Al2Ga2N3As (No. 156) | SevenNet-0 (machine-learned potential) (remark: doubtful: it relaxed to a cell whose proportions differ from the given one's by over 8%) | formation energy: -0.49 eV/atom